With r²SCAN, we obtain for K2MnP2 (space group Ibam) a squared plasma energy (ħω_p)² of the majority spin channel less that of the minority channel of 4.5 eV².